Calculated properties

- CsCl-type YAg: r²SCAN phonon energy at which the cumulative resistivity at 77 K reaches 50% of its total 7.1 meV
- Y₈C₃NS₄ (R3̄m, #166): r²SCAN phonon energy at which the cumulative resistivity at 77 K reaches 50% of its total 18 meV
- MgNb3Ru4 (I4/mmm): r²SCAN phonon energy at which the cumulative resistivity at 77 K reaches 50% of its total 14 meV
- HoVB₄ (Pbam, #55): GGA-PBEsol phonon energy at which the cumulative resistivity at 77 K reaches 50% of its total 19 meV
- YIr3B2 (P6/mmm): PBEsol+SOC phonon energy at which the cumulative resistivity at 77 K reaches 50% of its total 7.0 meV
- NiSbSe (P213): PBEsol+SOC phonon energy at which the cumulative resistivity at 77 K reaches 50% of its total 13 meV